First-principles data

At the r2SCAN level, löllingite (iron diarsenide) shows a softest optical mode frequency at q = 0 (negative if unstable) of 134.8 cm-1.